DFT results

HSE12s+SOC gives Nb₂VW (110) (space group Fm3̄m) (6.7-Å-thick slab) an electron work function of 4.82 eV.
LDA predicts that a neutral P vacancy (next to 1 Al and 3 In) in InAl5N3P3 (space group P3m1) (48-atom cell, from the pure elements) (remark: doubtful: it includes the strain energy of another functional's geometry) has a formation energy E_f of -0.48 eV.